A surface Cu atom (bonded to 9 Cu, and to La of the adsorbate; level with the adsorbate-free surface's top heavy atom; one of 4 alike) beside reacted LaCp3 (split into C10H10La (on Cu) and C5H5 (on Cu)) on bare Cu(111) surface (coverage = 1.14/nm2) was studied in r2SCAN+rVV10 (remark: other products may be lower), where its shortest Cu-Cu bond distance equals 2.49 Å, its length of the longest copper–copper bond equals 2.53 Å and its Cu–La bond length to the adsorbate equals 3.52 Å.